At the r2SCAN level, indium gallium sulfide (In5GaS7) (#11) shows a minimum In–S interatomic distance of 2.53 Å and a minimum Ga–S interatomic distance of 2.93 Å.

At the r2SCAN level, Pd2CaGeSi (#129) shows a minimum Pd–Si interatomic distance of 2.39 Å, a minimum Pd–Ge interatomic distance of 2.56 Å and a minimum Ca–Pd interatomic distance of 3.17 Å.

According to r²SCAN+rVV10, potassium arsenide (K2As) (#166) has a smallest arsenic–arsenic separation d_min of 2.57 Å and a minimum K–As interatomic distance of 3.19 Å.

At the r²SCAN+rVV10 level, C19H17N (#4) shows a minimum C–H interatomic distance of 1.08 Å, a minimum C–N interatomic distance of 1.27 Å and a smallest carbon–carbon separation d_min of 1.37 Å.

According to r2SCAN, KRbTeO4 (#40) has a minimum Te–O interatomic distance of 1.82 Å, a minimum K–O interatomic distance of 2.70 Å and a minimum Rb–O interatomic distance of 2.81 Å.

According to r²SCAN+rVV10, cesium nickel protactinium selenide (CsNiPaSe3) (#11) has a minimum Ni–Se interatomic distance of 2.38 Å, a minimum Pa–Se interatomic distance of 2.70 Å and a minimum Cs–Se interatomic distance of 3.52 Å.

At the r2SCAN level, Bi6UO12 (R-3) shows a minimum U–O interatomic distance of 2.08 Å and a minimum Bi–O interatomic distance of 2.15 Å.

According to r2SCAN, ScZn2Al intermetallic (#40) has a minimum Zn–Al interatomic distance of 2.75 Å, a smallest zinc–zinc separation d_min of 2.75 Å and a minimum Sc–Zn interatomic distance of 2.81 Å.

According to r²SCAN+rVV10, KAuAmSe3 (Cmcm) has a minimum Au–Se interatomic distance of 2.53 Å, a minimum Am–Se interatomic distance of 2.86 Å and a minimum K–Se interatomic distance of 3.30 Å.

At the r2SCAN level, erbium iridium boride (ErIr3B2) (#191) shows a minimum Ir–B interatomic distance of 2.21 Å and a smallest erbium–erbium separation d_min of 3.12 Å.

According to r²SCAN+rVV10, NbNiS2 (P21/c) has a minimum Ni–S interatomic distance of 2.26 Å and a minimum Nb–S interatomic distance of 2.42 Å.

According to r2SCAN, Sc2Pd4CuSn (R-3m) has a minimum Sc–Pd interatomic distance of 2.66 Å, a minimum Pd–Cu interatomic distance of 2.71 Å and a minimum Pd–Sn interatomic distance of 2.79 Å.